Formula, Case, Functional, Remark, Result
amorphous InGaZnO4 quenched at 3 K/ps, "O atom (bonded to 1 In and 2 Ga; 2.59 Å from the defect) at an O vacancy with one H 3.4 Å away (charge -1; as H on metal; the missing O was bonded to 2 Ga and 2 Zn; the metals nearest to the vacant site are Zn at 1.3 Å, Zn at 1.6 Å, Ga at 2.3 Å, In at 2.8 Å and Ga at 3.2 Å)", r2SCAN, "such values missed their lab check; a learned potential made the glass; it may ionize in a larger cell; metals trap two of the electrons, and in HSE06 such forms are almost never as stable as charge +1", quadrupole coupling C_Q of ¹⁷O 4.94 MHz; field-gradient asymmetry η 0.48
amorphous In-Ga oxide (In:Ga = 1:2), "O atom (bonded to 1 In and 2 Ga; 3.78 Å from the defect) at interstitial H (charge +1; as a hydroxyl; nearest metals Ga at 2.4 Å, Ga at 2.4 Å, Ga at 3.0 Å, Ga at 3.1 Å and In at 3.4 Å)", r2SCAN, such values missed their lab check; a learned potential made the glass, quadrupole coupling C_Q of ¹⁷O 6.16 MHz; field-gradient asymmetry η 0.47
a-In-Zn-O (cation ratio In:Zn = 5:1), "O atom (bonded to 3 In and 1 Zn; 3.03 Å from the defect) at an O vacancy holding one H (charge +1; as H on metal; the missing O was bonded to 3 In; nearest metals In at 1.9 Å, In at 2.0 Å, In at 2.1 Å, In at 3.6 Å and In at 3.7 Å)", r2SCAN, such values missed their lab check; a learned potential made the glass, quadrupole coupling C_Q of ¹⁷O 1.30 MHz; field-gradient asymmetry η 0.26
amorphous InGaZnO_x (In/Ga/Zn molar ratio 3/2/1), "O atom (bonded to 2 In and 1 Ga; 3.49 Å from the defect) at an O vacancy (charge +2; the missing O was bonded to 1 In, 2 Ga and 1 Zn; nearest metals In at 2.3 Å, Ga at 2.3 Å, Ga at 2.4 Å, Zn at 2.9 Å and Ga at 3.0 Å)", r2SCAN, such values missed their lab check; a learned potential made the glass, quadrupole coupling C_Q of ¹⁷O 4.80 MHz; field-gradient asymmetry η 0.50
amorphous InGaZnO_x (In/Ga/Zn molar ratio 10/1/1), "O atom (bonded to 2 In and 1 Ga; 2.55 Å from the defect) at an O vacancy holding one H (charge +1; as H on metal; the missing O was bonded to 1 In, 1 Ga and 1 Zn; nearest metals Ga at 1.8 Å, Zn at 2.0 Å, In at 2.2 Å, In at 3.3 Å and In at 3.7 Å)", r2SCAN, such values missed their lab check; a learned potential made the glass; the structure isn't a minimum in HSE06, quadrupole coupling C_Q of ¹⁷O 4.71 MHz; field-gradient asymmetry η 0.47
a-Ga-Zn-O (cation ratio Ga:Zn = 2:1), "O atom (bonded to 2 Ga and 1 Zn; 2.88 Å from the defect) at an O vacancy holding one H (charge +1; as H on metal; the missing O was bonded to 2 Ga and 1 Zn; nearest metals Ga at 1.7 Å, Zn at 2.0 Å, Ga at 2.5 Å, Zn at 2.9 Å and Ga at 3.1 Å)", HSE06 on r²SCAN geometries, such values missed their lab check; a learned potential made the glass; includes a lasting rearrangement of the glass, quadrupole coupling C_Q of ¹⁷O 6.21 MHz
amorphous In-Ga oxide (In:Ga = 2:1), "O atom (bonded to 2 In and 1 Ga at 1.87 to 2.07 Å), defect-free, quenched sample 8", LAK on r²SCAN geometries, such values missed their lab check; a learned potential made the glass, quadrupole coupling C_Q of ¹⁷O 3.64 MHz
a-In-Ga-O (cation ratio In:Ga = 1:5), "O atom (bonded to 1 In and 2 Ga; 3.76 Å from the defect) at an O vacancy (charge +2; the missing O was bonded to 3 Ga; nearest metals Ga at 2.1 Å, Ga at 2.3 Å, Ga at 2.7 Å, Ga at 2.7 Å and Ga at 3.8 Å)", LAK on r²SCAN geometries, "such values missed their lab check; a learned potential made the glass; the sign means little, as η is near 1", quadrupole coupling C_Q of ¹⁷O -3.29 MHz